First-principles data

| formula | space group | theory | formation energy [eV/atom] |
|---|---|---|---|
| Sc4YB2N7 | Cm, no. 8 | PET-OMat-S (machine-learned potential) | -1.3 |
| KNaTa2O6 | P4/mmm | DFT-PBEsol | -2.7 |